| crystal | space group | system | method | result |
|---|---|---|---|---|
| tetragonal H4N2Sr | #141 | - | PBEsol+D3(BJ) | computed electronic band gap 2.3 eV |
| tetragonal Al2NbV | #123 | neutral Vac_V center, 32 atoms/cell | r²SCAN+SOC | density of states within about 0.4 eV of the Fermi energy 0.577 states/eV per atom |
| monoclinic Cu6In2Pd6Sn | #12 | - | SOGGA | density of states within about 0.4 eV of the Fermi energy 0.395 states/eV per atom |
| Pt6Ni5Al | C2/m | (100) surface, 19.4 Å film | EAM (force field) | specific surface energy 2.4 J/m2 |